Calculated properties

Q: What does r2SCAN+rVV10 give for Al1 Cu1 Hg2 S4 (I-42m)?
A: The bulk modulus is 74 GPa.

Task: estimate the DFT-HSE06 result for Hg1 S1 Se1 Zn1 (R3m).
Answer: calculated least direct gap 1.19 eV and calculated band gap with spin-orbit coupling 1.14 eV

Task: estimate the DFT-PBEsol result for B4 Cr1 Fe2 Mg1 (Pmmm).
Answer: shear modulus 134 GPa and Young's modulus 326 GPa

Q: What does HSE06, on the structure from r2SCAN+rVV10 give for Mn1 S4 Zn3 (P3m1)?
A: The electronic permittivity is 5.13.

Task: estimate the DFT-r2SCAN result for κ-Hf9W4Fe (remark: the magnetic order is undecided).
Answer: largest atomic moment 1.29 μB, magnetisation 0.00 T, size of the spin polarisation at Fermi level 0.00 % and lead of parallel spins over the best other order -2 meV per magnetic atom

Q: What does DFT-r2SCAN give for Cd2MnTe3 (Imm2)?
A: The volume is 33.9 Å³/atom.

Task: estimate the DFT-r2SCAN result for AlHf3N2 (P63/mmc).
Answer: shear modulus 140 GPa and Young's modulus 339 GPa

Task: estimate the r2SCAN+U result for Au1 Cr1 O4 (P-1).
Answer: volume 11.5 Å³/atom

Q: What does DFT (LDA) give for Ba4 Ca1 Sr8 (R-3m)?
A: The density is 3.37 g/cm³, the energy above competing phases is 11 meV/atom and the states at Fermi level is 1.36 per eV per atom.

Task: estimate the r2SCAN+rVV10 result for an In4 Li3 Y1(211) slab (Im-3m).
Answer: work function 3.50 eV

Task: estimate the DFT-r2SCAN result for O6 Sc2 W1 (P321).
Answer: bulk modulus 172 GPa

Q: What does an index that was given by hand give for half-Heusler TiNiSb (gap: HSE06, wavelength: 365, period: 100, width: 30, height: 150) (remark: with an index that was given by hand)?
A: The wire-grid extinction ratio at 365 nm is 31.5 dB, the wire-grid transmittance at 365 nm is 67 %, the film's refractive index n at 365 nm is 2.39 and the film's extinction coefficient k at 365 nm is 3.11.

Q: What does r2SCAN+rVV10 give for B2 C1 S1 (I-42d)?
A: The density is 3.10 g/cm³, the energy above competing phases is 51 meV/atom and the cohesive energy is 6.10 eV/atom.

Task: estimate the r2SCAN+rVV10 result for La3 Sb1 Si1 (Cmmm).
Answer: net moment 0.00 μB/atom

Task: estimate the DFT-r2SCAN result for Mg1 N4 Nb3 (Cmmm).
Answer: density 7.12 g/cm³, energy above competing phases 153 meV/atom, cohesive energy 6.24 eV/atom and states at Fermi level 0.32 per eV per atom

Q: What does DFT-r2SCAN give for Ir2 Mg1 Ta1 (I4/mmm)?
A: The energy of formation is -0.68 eV/atom.

Q: What does DFT-r2SCAN give for a Mn2 O5 Sc1(100) slab (Cmcm)?
A: The surface energy is 0.80 J/m2.

Task: estimate the DFT-r2SCAN result for Cs1 F3 Pb1 (R3c).
Answer: energy of formation -2.71 eV/atom

Q: What does DFT-r2SCAN give for Bi24Ta2O41 (P222)?
A: The energy of formation is -1.46 eV/atom.

Q: What does DD-RSH-CAM with spin-orbit coupling give for Bi1 Cl1 O2 Zn1 (P21/m)?
A: The calculated excess of the least direct gap over the band gap by DD-RSH-CAM is 0.40 eV.

Task: estimate the Boltzmann equation in the hybrid HSE06+D3 result for Ge3 Te4 (R-3m) (remark: without scattering by electrons; metallic, and in good metals electrons carry most of the heat; the lattice part leaves out scattering by electrons, so may be too high).
Answer: electronic thermal conductivity by Wiedemann Franz at 300 K (r2SCAN) 10.00 W/(m K), ratio of the best direction's lattice thermal conductivity to the worst's at 300 K by the Boltzmann equation in HSE06 2.42, lattice thermal conductivity in its worst direction at 300 K by the Boltzmann equation in HSE06 1.37 W/(m K) and mean lattice thermal conductivity in HSE06 at 300 K 2.7 W/(m K)

Task: estimate the DFT-r2SCAN result for C1 Dy1 K2 O7 P1 (P21/m).
Answer: energy of formation -2.57 eV/atom

Q: What does PET-MAD, on structures that it relaxed and DFT didn't give for an Ag2 Sc1(110) slab (I4/mmm) (remark: on (110), with the saddle 0.52 eV below the gas)?
A: The barrier to splitting gaseous H2O by a learned potential, which relaxed the structures is 0.00 eV.

Task: estimate the r2SCAN+rVV10 result for a S1 Se4 Zn5(100) slab (Imm2).
Answer: surface energy 0.57 J/m2

Q: What does DFT-r2SCAN give for NiAs-type NiBi (remark: with spin-orbit coupling)?
A: The energy above competing phases is 85 meV/atom.

Task: estimate the r2SCAN+rVV10 result for a Ba1 O5 Y2 Zn1(112) slab (Pnma).
Answer: surface energy 1.39 J/m2

Q: What does Boltzmann equation in r2SCAN, with Ti's mass set to 178.5 give for Hf3 O12 Sr4 Ti1 (P-1) (temperature: 300, grain: 20, mass of: Ti, mass: 178.5)?
A: The mean lattice thermal conductivity in grains of 20 nm at 300 K by the Boltzmann equation in r2SCAN, with one element's mass changed is 2.08 W/(m K).

Q: What does DFT-PBEsol give for CaPt4Si2 (P42/mnm)?
A: The resistivity at 300 K of a square wire 8 nm wide, with spin-orbit coupling is 28.5 μΩ cm.

Task: estimate the r2SCAN+U result for Mn1 O12 V4 (C2).
Answer: shear modulus 28 GPa and Young's modulus 72 GPa

Task: estimate the DFT-r2SCAN result for the (010) surface of Pb2PtO6 (Pnnm).
Answer: surface energy 1.19 J/m2

Q: What does Boltzmann equation in r2SCAN+U give for Cu1 Gd3 O6 (P-1) (temperature: 300) (remark: without scattering by spins)?
A: The mean lattice thermal conductivity in r2SCAN+U at 300 K is 3.77 W/(m K), the lattice thermal conductivity in its worst direction at 300 K by the Boltzmann equation in r2SCAN+U is 3.13 W/(m K) and the ratio of the best direction's lattice thermal conductivity to the worst's at 300 K by the Boltzmann equation in r2SCAN+U is 1.32.

Q: What does r2SCAN+U give for double perovskite La2MgZrO6?
A: The energy of formation is -3.69 eV/atom.